Calculated properties

monoclinic LaP₅O₁₄ in No. 14
functional: r2SCAN meta-GGA
rms displacement at 298 K (O, a): 0.120 Å
rms displacement at 298 K (O, b): 0.120 Å
rms displacement at 298 K (O, c): 0.121 Å

monoclinic CsY(SeO₃)Cl₂ in No. 14
functional: r2SCAN+rVV10
rms displacement at 298 K (O, a): 0.097 Å
rms displacement at 298 K (O, b): 0.114 Å
rms displacement at 298 K (O, c): 0.199 Å

rhombohedral KBa₃NbO₆ (potassium barium niobium oxide) in No. 167
functional: r2SCAN meta-GGA
rms displacement at 298 K (K, c): 0.077 Å
rms displacement at 298 K (K, perpendicular to c): 0.123 Å
rms displacement at 298 K (Ba, c): 0.094 Å
rms displacement at 298 K (Ba, perpendicular to c): 0.090 Å
rms displacement at 298 K (Nb, c): 0.069 Å
rms displacement at 298 K (Nb, perpendicular to c): 0.068 Å

GdNbO4 in C2/c
functional: r2SCAN meta-GGA
rms displacement at 298 K (O, a): 0.087 Å
rms displacement at 298 K (O, b): 0.083 Å
rms displacement at 298 K (O, c): 0.086 Å